Calculated properties

Calculations on hexagonal HfV$_2$Zn$_4$ (space group P$\bar{6}$m2) with DFT (r2SCAN) yield a magnetization M of 0.0 μ_B/atom.

Calculations on monoclinic Ba$_3$FeTiN$_4$ (space group C2/m) with DFT (r2SCAN) yield a max. atomic moment of 2.54 μ_B, a magnetization of 0.00 T and a ferromagnetic stabilization energy relative to the lowest competing magnetic order of -349 meV per magnetic atom.

Calculations on the cubic Si$_{17}$As$_{12}$ (111) surface (space group F$\bar{4}$3m) with DFT (r2SCAN) yield a surface energy per unit area of 0.4 J/m².

Calculations on the (113) surface of Y2Rh3AuHg2 (space group P-4m2) with r²SCAN+rVV10 yield a WF of 4.0 eV.

Calculations on cubic TiV$_6$Ga (space group F4$_1$32) with DFT (r2SCAN) (remark: the magnetic order is undecided) yield a max. atomic moment of 0.97 μ_B, a magnetization of 0.01 T, an abs(P(E$_F$)) of 8 % and a ferromagnetic stabilization energy relative to the lowest competing magnetic order of -7 meV per magnetic atom.

With hybrid DFT (HSE06), we obtain for orthorhombic MgReN$_3$ (space group Aem2) a theoretical smallest direct gap of 1.88 eV.

With r²SCAN+rVV10, we obtain for tetragonal CrCl$_2$ (space group I4$_1$/a) a max. atomic moment of 3.41 μ_B, a magnetization of 0.00 T and a ferromagnetic stabilization energy relative to the lowest competing magnetic order of -14 meV per magnetic atom. In the lab, CrCl2 (Pnnm) shows an ordered moment of 3.68 μB (for Cr, 4.2 K).

With DFT (r2SCAN), we obtain for monoclinic Ba$_3$MoS$_6$ (space group Cm) a mass density of 4.15 g/cm3, a ΔE vs. competing phases of 77 meV/atom and a cohesive energy of 4.64 eV atom⁻¹.